rhombohedral Sn2Cu4Rb [R-3m, No. 166] by r²SCAN → formation energy 0.0 eV/atom
rhombohedral Sn3Cu3Hf3Sb [R3c, No. 161], (11-20) surface by r²SCAN → surface energy 1.1 J/m2
Pd5AlP [P4/mmm] by r²SCAN → volume 15 Å³/atom
orthorhombic scandium monogermanide [Cmcm, No. 63], (010) surface by r²SCAN → surface energy 1.1 J/m2